Computed values

## monoclinic ZrO2 (P21/c), Ca on Zr's site next to F on O's site, charge 0, spin 1/2, on the O site with 3 Zr at a mean 2.09 Å, about C1 symmetry, nucleus: Zr with 7 O at 1.99 to 2.35 Å, 2.14 Å from the atom with the most spin
DD-PBE0 on HSE06 geometries results
remark: this charge is never the stable one
⁹¹Zr quadrupole coupling constant CQ: -40.9 MHz
net unpaired spin inside the atomic Voronoi polyhedron: -0.012 electrons